When SnSi<sub>4</sub>Ge<sub>5</sub> [Cm, #8] (+1.5% uniaxial strain parallel to [001]) is calculated with GFN1-xTB (tight binding), the strain energy E<sub>s</sub> is 1.795 meV/atom and the uniaxial stress σ (positive in tension) is 1.627 GPa. We ran DFT (PBE) on GaAlO<sub>3</sub> [R-3, #148] and found that its lattice parameter a is 4.932 Å, its lattice constant c is 13.41 Å, its ρ is 5.104 g/cm^3 and its mean nearest-neighbor separation is 1.899 Å.